First-principles data

gaseous Cu(acac)(N2), name: (acetylacetonato)(dinitrogen)copper; ωB97M-V without VV10//ωB97X-D3(BJ) (remark: not checked against measurements); mean static electronic polarizability volume α′ 16.4 Å³
the reaction CH4* → CH3* + H* on Co/Si-terminated CoSi2(110); r²SCAN+rVV10//rev-vdW-DF2 (remark: not checked against measurements); ΔE_rxn (species adsorbed separately) -0.10 eV